DFT results

When HfCu (space group Pmma) is calculated with PET-OMAD-S (machine-learned potential) (remark: doubtful; without LO-TO splitting), the highest zone-center phonon is 162 cm-1.